DFT results

1. BaMg2Sb2 (P-3m1, trigonal): DFT-PBE CBM effective mass 0.32 m0
2. beta-Li3Sb, biaxially strained by -0.8% in the (001) plane: DFT-PBEsol CBM effective mass 0.37 m0
3. HfSiC2 (R3m, rhombohedral), biaxially strained by -2.4% in the (0001) plane: DFT-r2SCAN (remark: doubtful) CBM effective mass 0.63 m0
4. CdPbSe2 (P-4m2): DFT-PBE CBM effective mass 0.30 m0
5. anti-CdCl2-type Cs2O, under 4.5 GPa: DFT-PBEsol CBM effective mass 0.32 m0
6. rutile-type SiO2, uniaxially strained by -2.4% along [110]: AM05 CBM effective mass 0.54 m0 [experiment: SiO2 (amorphous): electron mass = 0.5 m_e (film, tunnelling effective mass, thermally grown thin oxide, Fowler-Nordheim tunnelling)]
7. ScAlN2 (P4/mmm, tetragonal): DFT (LDA) CBM effective mass 0.20 m0
8. zinc blende SiC, uniaxially strained by -2% along [110]: DFT-PBEsol CBM effective mass 0.29 m0 [experiment: unstrained SiC (zincblende, F-43m): electron mass = 0.31 m_e]
9. InGaAlP3 (P3m1, trigonal), uniaxially strained by +0.8% along [0001]: DFT-PBEsol CBM effective mass 0.12 m0
10. cubic BAs, biaxially strained by +2.4% in the (111) plane: PBE+D2 CBM effective mass 0.32 m0
11. Zr2N2S (P-3m1), -1% biaxial strain in the (0001) plane: DFT (LDA) CBM effective mass 0.41 m0
12. AlBNP (P3m1), -0.5% uniaxial strain along [11-20]: DFT-PBEsol CBM effective mass 0.42 m0
13. cubic Li2S: DFT-PBE CBM effective mass 0.40 m0
14. alpha-LiAlO2 (R-3m, rhombohedral), biaxially strained by -0.8% in the (11-20) plane: DFT-r2SCAN CBM effective mass 0.53 m0
15. rock-salt SrTe (Fm-3m), +2.4% biaxial strain in the (110) plane, other dimensions held: DFT-PBEsol (remark: doubtful) CBM effective mass 0.35 m0
16. BeZnS2 (P-4m2), -2.4% uniaxial strain along [001]: LDA (VWN) CBM effective mass 0.50 m0
17. PbHCl (P4/nmm, tetragonal): GLLB-SC (remark: doubtful) CBM effective mass 0.34 m0
18. GaP: DFT (LDA) CBM effective mass 0.31 m0 [experiment: electron mass = 0.35 m_e (zincblende, X minimum)]
19. KTaO3 (Pm-3m, cubic), biaxially strained by -1.2% in the (001) plane: DFT-PBEsol CBM effective mass 0.38 m0 [experiment: KTaO3 (Pm-3m): electron mass = 0.5 m_e (density-of-states, degenerate n-type, Schottky barrier tunnelling)]
20. rock salt LiCl (Fm-3m, cubic), under 2 GPa: DFT-PBEsol (remark: doubtful) CBM effective mass 0.43 m0
21. ZnSiN2 (R3m), +1.5% biaxial strain in the (0001) plane: r²SCAN+D4 CBM effective mass 0.24 m0
22. ZnAlInSe4 (I-4): DFT (LDA) CBM effective mass 0.13 m0
23. zinc blende SiGe, under 1.5 GPa: DFT (LDA) CBM effective mass 0.26 m0
24. tetragonal MgF2, under 6 GPa: GLLB-SC CBM effective mass 0.60 m0
25. BeZn2S3 (P3m1), +3% biaxial strain in the (10-10) plane, other dimensions held: GLLB-SC CBM effective mass 0.24 m0
26. ScGaN2 (P3m1), +2% biaxial strain in the (0001) plane, other dimensions held: DFT-PBE CBM effective mass 0.20 m0
27. wurtzite BeTe: DFT-PBEsol (remark: doubtful) CBM effective mass 0.35 m0
28. wurtzite GeC (P63mc): GFN1-xTB (tight binding) CBM effective mass 0.35 m0
29. zinc-blende BP (F-43m), +0.8% uniaxial strain along [001]: DFT-r2SCAN CBM effective mass 0.30 m0 [experiment: unstrained BP (zincblende, F-43m): electron mass = 0.67 m_e (300 K)]
30. ScCuS2 (P3m1), +1.6% uniaxial strain along [0001], other dimensions held: GLLB-SC CBM effective mass 0.78 m0
31. wurtzite CdSe (P63mc), -3% biaxial strain in the (0001) plane, other dimensions held: r²SCAN+rVV10 CBM effective mass 0.10 m0 [experiment: unstrained CdSe (P63mc): electron mass = 0.13 m_e (at Γ)]
32. wurtzite BN: WC CBM effective mass 0.41 m0